Calculations on CaAg4Al2 (I4/mmm) with DFT-r2SCAN yield a shear modulus of 30 GPa and a Young's modulus of 81 GPa.
With DFT-r2SCAN, we obtain for orthorhombic BeO2Zn (Pna21) a density of 4.91 g/cm³, an energy above competing phases of 27 meV/atom and a cohesive energy of 5.02 eV/atom.
With the RPA on the volume (on r2SCAN's orbitals), we obtain for rhombohedral Li3Rh2Sn3 (R3m) a volume by the RPA of 16.06 Å³ per atom.
With r2SCAN+rVV10, we obtain for YAsO (P4/nmm) a density of 6.26 g/cm³, an energy above competing phases of 199 meV/atom, a cohesive energy of 5.80 eV/atom and a states at Fermi level of 0.08 per eV per atom.
Calculations on triclinic Ta3Ti2W (P-1) with DFT-r2SCAN yield a volume of 17.3 Å³ per atom.
With DFT-HSE06, we obtain for Ni(NH3)2C2O4 (C2/c) a calculated band gap of 4.22 eV.
With r2SCAN+rVV10, we obtain for orthorhombic O4PdSb (Cmmm) a magnetic moment of 0.00 μB per atom.
Calculations on cubic BaMgO6SrTe (F-43m) with r2SCANh yield a formation energy of -2.53 eV per atom.
With DFT-r2SCAN, we obtain for a tetragonal Ag2CdGeTe4(101) slab (I-4) a surface energy of 0.26 J/m².
With DFT-r2SCAN, we obtain for an orthorhombic La2Ni4Zn5(131) slab (Fmmm) (without spin polarization) a work function of 3.47 eV.
With DFT-HSE06, we obtain for tetragonal LaNaO2 (I41/amd) a volume of 16.4 Å³ per atom.
Calculations on tetragonal Li2MgS4Sn (I-4) with TASK yield a calculated excess of the least direct gap over the band gap in TASK of 0.03 eV.
With AFQMC on cohesion (against r2SCAN), we obtain for Sr2MgWO6 (I4/m) a correction by AFQMC to the cohesive energy of -0.02 eV per atom.
With DFT-HSE06, we obtain for MgVO3 (Cmcm) (remark: the magnetic order is undecided) a largest atomic moment of 0.71 μB, a magnetisation of 0.00 T and a lead of parallel spins over the best other order of -1 meV per magnetic atom.
With DFT-r2SCAN, we obtain for orthorhombic Sc(CH3PO3)F·H2O (P212121) a shear modulus of 25 GPa and a Young's modulus of 55 GPa.
With r2SCAN+U, we obtain for trigonal FeS6Ta2 (P-31m) a volume of 19.9 Å³ per atom.